Q: What does TASK give for La2AlRhO6 in P21/c, #14?
A: The computed E_gap is 2.11 eV.

Task: estimate the r²SCANh result for UHf22SnO24N16 in P1, #1.
Answer: computed E_gap 2.13 eV

Task: estimate the HSE06 result for CaHg3O2 in C2/m, #12.
Answer: computed E_gap 1.01 eV

Q: What does HSE06 give for gadolinium digermanate (Gd2Ge2O7) in P1, #1?
A: The computed E_gap is 5.21 eV.

Task: estimate the HSE06 result for Zn2Sn2Sb3As in C2, #5.
Answer: computed E_gap 0.46 eV

Q: What does HSE06 give for Li5CuS3 in Imm2?
A: The computed E_gap is 3.50 eV.

Task: estimate the r²SCAN+D4 result for Sc4Se3SCl4 in Pm, #6.
Answer: computed E_gap 2.32 eV

Task: estimate the HSE06 result for inverse spinel magnesium thioindate in Imma, #74.
Answer: computed E_gap 2.04 eV